According to r2SCAN+rVV10, Ni2SbP [P21/c] has a density of 7.72 g cm⁻³, an energy relative to competing phases of 56 meV per atom, a cohesive energy per atom of 4.39 eV atom⁻¹ and a total DOS at the Fermi energy of 0.42 per eV per atom.
According to r2SCAN+rVV10, monoclinic MoSbO$_5$ [P2$_1$/c] has a density of 6.20 g cm⁻³, an energy relative to competing phases of 82 meV per atom, a cohesive energy per atom of 5.08 eV atom⁻¹ and a total DOS at the Fermi energy of 0.17 per eV per atom.
According to r2SCAN+rVV10, triclinic NiZnY$_2$Se$_5$ [P1] has a density of 5.12 g cm⁻³, an energy relative to competing phases of 58 meV per atom, a cohesive energy per atom of 4.62 eV atom⁻¹ and a total DOS at the Fermi energy of 0.06 per eV per atom.
According to r2SCAN+rVV10, AgAu2BiO [P1] has a density of 13.04 g cm⁻³, an energy relative to competing phases of 47 meV per atom, a cohesive energy per atom of 3.68 eV atom⁻¹ and a total DOS at the Fermi energy of 0.20 per eV per atom.
At the r2SCAN+rVV10 level, orthorhombic NbTaAg$_2$Te$_5$ [Cmc2$_1$] shows a density of 8.52 g cm⁻³, an energy relative to competing phases of 115 meV per atom, a cohesive energy per atom of 4.01 eV atom⁻¹ and a total DOS at the Fermi energy of 0.50 per eV per atom.
At the r2SCAN+rVV10 level, monoclinic VAuSe$_2$ [P2$_1$/m] shows a density of 7.87 g cm⁻³, a cohesive energy per atom of 4.12 eV atom⁻¹ and a total DOS at the Fermi energy of 0.136 per eV per atom.
At the r2SCAN meta-GGA level, Ti2Co3RhIn2 [Pn-3m] shows a density of 8.63 g cm⁻³, an energy relative to competing phases of 9 meV per atom, a cohesive energy per atom of 4.61 eV atom⁻¹ and a total DOS at the Fermi energy of 0.33 per eV per atom.
According to r2SCAN+rVV10, triclinic NbBiSbSe$_6$ [P1] has a density of 6.20 g cm⁻³, an energy relative to competing phases of 75 meV per atom, a cohesive energy per atom of 3.63 eV atom⁻¹ and a total DOS at the Fermi energy of 0.10 per eV per atom.
According to r2SCAN+rVV10, triclinic Si$_2$Se$_3$ [P1] has a density of 3.43 g cm⁻³, an energy relative to competing phases of 16 meV per atom and a cohesive energy per atom of 3.99 eV atom⁻¹.
At the r2SCAN meta-GGA level, AuBe12 [I4/mmm] shows a density of 4.44 g cm⁻³, an energy relative to competing phases of 128 meV per atom, a cohesive energy per atom of 3.68 eV atom⁻¹ and a total DOS at the Fermi energy of 0.23 per eV per atom.
According to r2SCAN+rVV10, orthorhombic Mn$_3$Se$_2$S [Cmcm] has a density of 5.29 g cm⁻³, an energy relative to competing phases of 7 meV per atom and a cohesive energy per atom of 4.13 eV atom⁻¹.
According to r2SCAN+U, rhombohedral CoNi$_2$MgO$_6$ [R3] has a density of 5.34 g cm⁻³ and an energy relative to competing phases of 76 meV per atom.
At the r2SCAN+rVV10 level, monoclinic AlZnPO [P2] shows a density of 3.87 g cm⁻³, an energy relative to competing phases of 162 meV per atom and a cohesive energy per atom of 4.43 eV atom⁻¹.
At the r2SCAN+rVV10 level, triclinic WSnZnSe$_5$ [P1] shows a density of 6.57 g cm⁻³, an energy relative to competing phases of 44 meV per atom, a cohesive energy per atom of 3.94 eV atom⁻¹ and a total DOS at the Fermi energy of 0.15 per eV per atom.
At the r2SCAN meta-GGA level, FePtCr2RhTe4 [P3m1] shows a density of 7.27 g cm⁻³, a cohesive energy per atom of 3.74 eV atom⁻¹ and a total DOS at the Fermi energy of 0.146 per eV per atom.
At the r2SCAN meta-GGA level, monoclinic VInCd$_2$Li$_4$S$_8$ [P2] shows a density of 3.13 g cm⁻³, an energy relative to competing phases of 26 meV per atom and a cohesive energy per atom of 3.53 eV atom⁻¹.